First-principles data

Ti3Ru (Cmcm, No. 63), (0 1 0)-oriented surface, 8.8 Å thick film by HSE06 (remark: doubtful: it includes the strain energy of another functional's geometry) -> surface energy per unit area 2.07 J/m²